Calculated properties

Formula	Space group	Theory	Shear modulus [GPa]	Young's modulus E [GPa]	ν	Crystallographic density Dx [g/cc]	Inverse volume compressibility [GPa]	Ranganathan–Ostoja-Starzewski anisotropy index
Nb2FeRuSb2	Pm, #6	DFT (r2SCAN)	78.7	206	0.31	8.80	179	0.10